{"formula": "trigonal IrSF", "sg": "P3m1, #156", "case": "at 4 GPa", "xc": "optPBE-vdW", "remark": "without LO-TO splitting", "highest-frequency Γ mode without LO–TO splitting [cm⁻¹]": 462}
{"formula": "tetragonal Ti2RuZn", "sg": "P4/mmm, #123", "case": "-2% uniaxial strain along [001]", "xc": "hybrid DFT (HSE06)", "min. optical phonon freq. at Γ (imag. as negative) [cm⁻¹]": 162.1}
{"formula": "orthorhombic calcium dioxide (CaO2)", "sg": "Cmcm, #63", "case": "+3% biaxial strain in the (001) plane, other dimensions held", "xc": "PET-OMat-S (machine-learned potential)", "total energy per atom referenced to zero strain [meV per atom]": 11.11, "average in-plane stress (tensile positive) [GPa]": 3.684}
{"formula": "cubic Hf2IrRh", "sg": "Fm-3m, #225", "xc": "rMS-RPBEl", "D(E) averaged from about 0.2 eV below to about 0.2 eV above EF [states/eV per atom]": 0.830, "average vF [10⁵ m/s]": 5.053}
{"formula": "YTlSe3", "sg": "R3m", "xc": "rev-vdW-DF2", "stiffness matrix element C13 [GPa]": 19.68, "stiffness matrix element C33 [GPa]": 47.94, "stiffness matrix element C44 [GPa]": 11.77, "ν_VRH": 0.307}
{"formula": "monoclinic Ag2CdSiSeTe3", "sg": "Cm, #8", "case": "-2.4% biaxial strain in the (100) plane", "xc": "DFT-PBEsol", "atomic volume [Å3/atom]": 28.2}
{"formula": "trigonal AgTlGeBr6", "sg": "P312, #149", "xc": "DD-RSH-CAM", "computed E_gap [eV]": 2.28}
{"formula": "trigonal ZrV3In2C2", "sg": "P3m1, #156", "xc": "hybrid DFT (HSE06)", "computed E_gap [eV]": 0.00}
{"formula": "tetragonal ordered K2Se0.5Te0.5", "sg": "P4/mmm, #123", "xc": "DFT (r2SCAN)", "remark": "doubtful", "harmonic mean of the directional hole effective masses [mₑ]": 2.512}
{"formula": "tetragonal ScAu4", "sg": "I4/m, #87", "case": "+0.8% uniaxial strain along [110]", "xc": "WC", "D(E) averaged from about 0.2 eV below to about 0.2 eV above EF [states/eV per atom]": 0.282}
{"formula": "triclinic MgGaAlSeSTe2", "sg": "P1, #1", "xc": "AK13", "CBM effective mass [mₑ]": 0.71}
{"formula": "trigonal PbCdSnSe3", "sg": "P3m1, #156", "xc": "hybrid DFT (HSE06)", "computed E_gap [eV]": 0.61}
{"formula": "orthorhombic Mn4Zn3GaSi4", "sg": "Amm2, #38", "case": "on the lattice of Mn4Zn3GaGe4", "xc": "PBEsol+DMFT", "largest persistent d-electron local moment in the paramagnet [μ_B]": 2.321, "maximum short-time (τ = 0) d-shell moment [μ_B]": 2.809}
{"formula": "CSi11", "sg": "P-4m2", "xc": "HSEsol", "computed direct band gap [eV]": 0.371}
{"formula": "orthorhombic ZrSi2CGe2", "sg": "Imm2, #44", "case": "-3% biaxial strain in the (100) plane", "xc": "DFT (r2SCAN)", "atomic volume [Å3/atom]": 18.3}
{"formula": "monoclinic ordered SbSe0.5S1.5", "sg": "Cm, #8", "xc": "HSE06+D3(BJ)", "computed E_gap [eV]": 1.66}